DFT results

Calculations on the S_Te⁰ defect (site 2 of 2) in hexagonal WMo3S4Te4 (P-6m2, hexagonal) (48-site supercell, all Δμ = 0 relative to the elemental phases) with BEEF-vdW (remark: doubtful: it includes the strain energy of another functional's geometry) yield a defect formation energy of -1.41 eV. With GGA-PBEsol, we obtain for the V_Au⁰ defect (site 1 of 2) in orthorhombic Zr3Ti3Au2 (Pmm2, orthorhombic) (32-site supercell, all Δμ = 0 relative to the elemental phases) a defect formation energy of 4.33 eV. Calculations on the O_i⁰ defect in rhombohedral In6PAs5 (R3, rhombohedral) (24-site supercell, all Δμ = 0 relative to the elemental phases) with r²SCAN yield a defect formation energy of -1.39 eV. With rVV10, we obtain for the V_O⁰ defect in trigonal MnPd2O6 (P-31m, trigonal) (27-site supercell, all Δμ = 0 relative to the elemental phases) a defect formation energy of 1.96 eV. Calculations on the V_Ca⁰ defect (site 2 of 2) in tetragonal Ca3MgO4 (P4/mmm, tetragonal) (32-site supercell, all Δμ = 0 relative to the elemental phases) with MACE-MPA-0 (machine-learned potential) yield a defect formation energy of 7.35 eV. Calculations on a neutral Ge vacancy in Y8PtGe3Te4 (R-3m) (32-atom cell, from the pure elements) with BEEF-vdW (remark: doubtful: it includes the strain energy of another functional's geometry) yield a defect formation energy of 2.60 eV. Calculations on the V_As⁰ defect (site 4 of 4) in monoclinic HgGa4As4S (Cm, monoclinic) (30-site supercell, all Δμ = 0 relative to the elemental phases) with PBEsol+D3(BJ) (remark: doubtful: it includes the strain energy of another functional's geometry) yield a defect formation energy of 3.50 eV. With PET-MAD-S 1.6 (machine-learned potential), we obtain for the V_S⁰ defect in a sheet of Ga2TeS (48-site supercell, all Δμ = 0 relative to the elemental phases) a defect formation energy of 3.54 eV. With PET-OMat-S+D3(BJ) (machine-learned potential), we obtain for the V_Ca⁰ defect in cubic Ca6ZrSe8 (Fm-3m, cubic) (30-site supercell, all Δμ = 0 relative to the elemental phases) a defect formation energy of 6.31 eV. With SG4, we obtain for the Mo_Si⁰ defect (next to 6 Co, 1 Mo and 6 Si) in rhombohedral MoCo3Si4 (R3, rhombohedral) (32-site supercell, all Δμ = 0 relative to the elemental phases) (remark: doubtful: it includes the strain energy of another functional's geometry) a defect formation energy of 2.08 eV. Calculations on a neutral Al vacancy (next to 10 Al and 1 Co) in MnCoAl12 (Amm2) (28-atom cell, from the pure elements) with HSE06 (remark: doubtful: it includes the strain energy of another functional's geometry) yield a defect formation energy of 0.20 eV. With GGA-PBEsol, we obtain for a neutral Si-on-Sn antisite in BaPdSnSi2 (I4mm) (25-atom cell, from the pure elements) a defect formation energy of -0.09 eV. With GGA-PBEsol, we obtain for the V_O⁰ defect in hexagonal Ti5Si3O (P6_3/mcm, hexagonal) (36-site supercell, all Δμ = 0 relative to the elemental phases) a defect formation energy of 4.83 eV. Calculations on the V_In⁰ defect (site 1 of 7) in triclinic In7GaAsSb7 (P1, triclinic) (48-site supercell, all Δμ = 0 relative to the elemental phases) with AM05 (remark: doubtful: it includes the strain energy of another functional's geometry) yield a defect formation energy of 2.05 eV. Calculations on the Al_In⁰ defect (site 2 of 5) in trigonal In5AlN6 (P3m1, trigonal) (36-site supercell, all Δμ = 0 relative to the elemental phases) with r²SCAN yield a defect formation energy of -2.90 eV. Calculations on a neutral Sb vacancy (site 3 of 7) in In4Al3Sb7 (Cm) (42-atom cell, from the pure elements) with GGA-PBEsol (remark: doubtful) yield a defect formation energy of 2.96 eV. With r²SCAN, we obtain for a neutral S interstitial in ZrMo3S5Te3 (P3m1) (36-atom cell, from the pure elements) (remark: doubtful: it includes the strain energy of another functional's geometry) a defect formation energy of 0.31 eV. With PET-OMAD-S (machine-learned potential), we obtain for a neutral H interstitial in BaPt2Zn2 (I4/mmm) (25-atom cell, from the pure elements) a defect formation energy of -0.25 eV. Calculations on the V_Br⁰ defect (3-fold site) in monoclinic RbTaSBr4 (C2, monoclinic) (28-site supercell, all Δμ = 0 relative to the elemental phases) with HSE06+D3(BJ) (remark: doubtful: it includes the strain energy of another functional's geometry) yield a defect formation energy of 3.09 eV. Calculations on a neutral Co vacancy (5-fold site) in Y2CuCo3Ge4 (P-4m2) (30-atom cell, from the pure elements) with GGA-PBEsol yield a defect formation energy of 0.55 eV. With PET-MAD-S 1.6 (machine-learned potential), we obtain for the Sb_P⁰ defect (site 1 of 2) in monoclinic In5P3Sb2 (C2, monoclinic) (30-site supercell, all Δμ = 0 relative to the elemental phases) a defect formation energy of 0.39 eV. With GGA-PBEsol, we obtain for the Au_Cu⁰ defect (next to 2 Ag, 3 Au, 2 Cu and 3 Sn) in monoclinic AgAu3Cu2Sn2 (Pm, monoclinic) (32-site supercell, all Δμ = 0 relative to the elemental phases) a defect formation energy of -0.16 eV. With LDA, we obtain for the V_Mg⁰ defect in rhombohedral Mg2NiCu3 (R-3m, rhombohedral) (24-site supercell, all Δμ = 0 relative to the elemental phases) (remark: doubtful: it includes the strain energy of another functional's geometry) a defect formation energy of 2.07 eV. With r²SCAN, we obtain for the V_Cd⁰ defect (site 5 of 5) in monoclinic PbCd5S2Se4 (Cm, monoclinic) (36-site supercell, all Δμ = 0 relative to the elemental phases) a defect formation energy of 3.03 eV.